Formula & Symmetry & System & Functional & Remark & Result \\
\hline
unmodified nickel (111) & - & ordered monolayer of the phosphonic acid C6H7O3P (R-PO(OH)2 → RPO3H* + ½ H2, R = phenyl), 1-molecule cell, 3.21 molecules/nm² & optB88-vdW on rev-vdW-DF2 geometries & not checked against measurements; uncertain by about 0.2 μB & FM slab spin moment difference, coated minus uncoated 0.3 μB per molecule \\
amorphous In-Zn oxide (In:Zn = 2:1) & - & O vacancy (charge +1; the missing O was bonded to 4 In; nearest metals In at 2.0 Å, In at 2.3 Å, In at 2.4 Å, In at 2.8 Å and Zn at 3.7 Å) & hybrid DFT (HSE06) & not checked against measurements; a learned potential made the glass; the structure isn't a minimum in HSE06; it may ionize in a larger cell & relative energy referenced to the average of the two adjacent charge states (if positive, not stable at any Fermi level) 0.64 eV \\
interstitial N inside the layer in free-standing monolayer InSe & - & - & hybrid DFT (HSE06) & such sites, shapes and spins missed their lab check & net spin polarization N_↑ − N_↓ in the +1 charge state 0.0 Bohr magnetons; nearest-neighbour N–Se distance in charge state +1 1.87 angstrom; Bader charge on N (q = +1) -1.37 e; net spin polarization N_↑ − N_↓ in the 0 charge state 1 Bohr magnetons; nearest-neighbour N–In distance in charge state 0 2.08 angstrom; Bader charge on N (q = 0) -1.10 e \\
reaction of the HF$_{2}$⁻ anion with Si(GeH$_{3}$)(SiH$_{3}$)(OH)–GeH$_{3}$ (model compound for SiGe) that cleaves the Si–Ge linkage in water & - & associative attack at 1 molar etchant, with 3 more water molecules included explicitly & r²SCAN-D4/SMD//B3LYP-D4 & this method missed its lab check; in ωB97M-V/SMD it lies below a neighboring minimum, so is no barrier from that side & free energy of the H-transfer transition state TS3 relative to the isolated reactants at 25 °C 31.0 kJ/mol \\
polar o-HfO$_{2}$ co-doped on the cation sublattice with Mg (6.25%) and W (6.25%) & - & all stresses relaxed to zero, one SQS model Hf$_{28}$Mg$_{2}$W$_{2}$O$_{64}$, homogeneous (not domain-wall) switching with polar and spacer layers swapped & r²SCAN+rVV10 & this method missed its lab check; real films switch at far lower fields & intrinsic E$_{c}$ from the steepest slope of the path (forward) 15.2 MV/cm; intrinsic coercive field from the maximum slope of the switching path, backward 12.4 MV/cm \\
cubic ZnS (F-43m) with Al on 6.25% of the Zn sites (1.6×10²¹ cm⁻³) & - & periodic array of neutral dopants, at the undoped r2SCAN lattice, no spin-orbit coupling & HSE06 on r²SCAN geometries & not checked against measurements & impurity scattering potential for electrons (rms matrix element times cell volume) at q = 1.17 Å⁻¹ and 1.21 eV from the conduction band edge 6 eV Å³ \\
AlAs (F-43m) with 6.25% of the As atoms replaced by Te (1.4×10²¹ cm⁻³) & - & periodic dopants in the neutral charge state, lattice vectors of the r2SCAN-relaxed undoped host, spin-orbit effects omitted & TASK on r²SCAN geometries & the same calculation in HSE06 missed its lab check & E$_{F}$ − E$_{VBM}$ 2.894 eV; m*$_{e}$,opt 0.405 m0; unscreened plasma frequency 2.16 eV \\
gas-phase abstraction WH2Cp2 + CF3 → WHCp2 + CHF3 & - & - & PBE0-D3(BJ)//ωB97X-D3(BJ) & the same calculation in ωB97M-V missed its lab check on transition metals' reaction enthalpies; strong spin-orbit coupling is left out & ΔH of reaction at 298 K -128.9 kJ/mol \\
surface reaction N(CH$_{3}$)$_{3}$_ads → CH$_{3}$N(CH$_{2}$)CH$_{3}$_ads + H_ads on RuAl(110), Al/Ru termination & - & - & RPBE//rev-vdW-DF2 & not checked against measurements & ΔE$_{rxn}$ (species adsorbed separately) -0.03 eV \\
zinc-blende ZnSe & F$\bar{4}$3m & N$_\text{Se}$-In$_\text{Zn}$ pair, q = 0, C3v & DFT (r2SCAN) & - & mean N–Zn distance over 3 neighbors of the defect N atom in a 64-site cell with one k-point 1.997 angstrom; total magnetic moment (spin contribution) 0 Bohr magnetons \\
bare GaN(10$\bar{1}$0) following fluorine adsorption, 8.1 × 10¹⁴ cm⁻² F added & - & removal of one surface atom as GaF3(g), lateral cell area of 0.99 nm² & HSE06//r²SCAN+rVV10 & not checked against measurements; a rebuilt layer, which a real surface needn't reach; an upper bound & energy required for removal at the least strongly held site found, any ligands being taken from the surface 4.70 eV \\
outward diffusion of N at the Si/Ti-terminated Ti5Si3(0001) surface & - & 2.1 N atoms/nm², from its most stable site up to 2.15 Å deep to that on the surface & RPBE on rescaled rev-vdW-DF2 geometries & not checked against measurements & E$_{a}$ (overall, without ZPE) 1.97 eV \\
α-cristobalite SiO2(101) with 4.9 single silanols per nm² & - & band of the torsion of OH bonded to Si (mixed with the rock of CH3 bonded to N; one mode per cell) at the reacting site after the step Hf-O-H* + Zr(NMe2)4 → Hf-O-Zr(NMe2)3* + HNMe2 (earlier: HfCl4 binds at O-H and loses Cl as HCl, then H2O replaces the grafted group's Cl with OH, releasing HCl (three times)), 1.6 nm² cell & r²SCAN+rVV10 & the product may have lower forms & weight of the assigned motion in the band 53 % \\
amorphous 2:1:2 indium-gallium-zinc oxide & - & mean spectrum of 8 random O atoms, sample 5, generated by quenching, no defect introduced, smeared by 1 eV, energy axis anchored to the peak position measured for ZnO & LAK with a full core hole on r²SCAN geometries & such values missed their lab check; a learned potential made the glass & O K-edge onset energy (σ = 0.25 Mb) 531.77 eV; center of gravity of the O K-edge absorption from 528 to 548 eV 538.44 eV; position of the only O K-edge absorption peak 534.0 eV \\
amorphous Ga-Zn oxide (Ga:Zn = 5:1) & - & O atom (bonded to 2 Ga and 1 Zn; 2.93 Å from the defect) at two interstitial H from a split H2 (charge 0; as one H on metal and a hydroxyl; the metals nearest to either H are Ga at 1.6 Å, Ga at 2.4 Å, Ga at 2.5 Å, Zn at 2.8 Å and Ga at 3.0 Å) & DFT (r2SCAN) & not checked against measurements; a learned potential made the glass; with the core hole its sign may differ & initial-state contribution to the O 1s binding energy shift from the average over O atoms in the defect-free film -0.14 eV; ΔE$_{B}$(O 1s, initial state) with respect to the same site in the defect-free cell -0.13 eV \\
niobium disilicide & P6$_{2}$22 & V_Nb–O complex, O coordinated by 3 Si, vacancy formation energy included, O referenced to O$_{2}$ gas and removed Nb to elemental Nb & PBEsol on rescaled r²SCAN geometries & not checked against measurements & energy of solution ΔE$_{sol}$ (ZPE not included) 1.88 eV; heat of solution with the ZPE correction calculated in r2SCAN 1.91 eV \\